underdense amorphous InGaZnO4 of density 5.53 g/cm³, Zn atom (bonded to 4 O; to 3 O without the defect; 3.67 Å from the defect) at an O vacancy (charge +2; the missing O was bonded to 2 In, 1 Ga and 1 Zn; nearest metals Ga at 2.2 Å, In at 2.3 Å, In at 2.6 Å, Zn at 3.7 Å and Zn at 3.7 Å) / r²SCAN (remark: not checked against measurements; a learned potential made the glass; includes a lasting rearrangement of the glass; without the cell's charged background, about 0.2 eV higher per unit of positive charge; with the core hole its sign may differ) / initial-state ΔBE(Zn 1s) vs. the Zn mean in the defect-free film 0.17 eV / initial-state zinc 1s core-electron binding energy minus that of the same atom without the defect -0.88 eV